{"compound": "Ga₂MoTi₃", "space_group": "#164", "method": "r²SCAN", "formation enthalpy [eV per atom]": -0.5}
{"compound": "A15 Ti3Hg", "space_group": "Pm-3n", "method": "r²SCAN", "formation enthalpy [eV per atom]": -0.1}
{"compound": "Ti₃Fe₃Li₄Sb₂O₁₆", "space_group": "#1", "method": "r2SCAN+U", "formation enthalpy [eV per atom]": -2.3}
{"compound": "Ti₂Pb₄Sb₂O₁₃", "space_group": "#44", "method": "r2SCAN+rVV10", "formation enthalpy [eV per atom]": -2.1}
{"compound": "Ni₂Ge₃O₈", "space_group": "#14", "method": "r2SCAN+U", "formation enthalpy [eV per atom]": -1.6}
{"compound": "KBNH₅", "space_group": "#14", "method": "HSE06+D3", "formation enthalpy [eV per atom]": -0.4}
{"compound": "BaAs₂", "space_group": "#7", "method": "r²SCAN", "formation enthalpy [eV per atom]": -1.0}
{"compound": "Bi₂Ge₃Se₆", "space_group": "#160", "method": "r²SCAN", "formation enthalpy [eV per atom]": -0.2}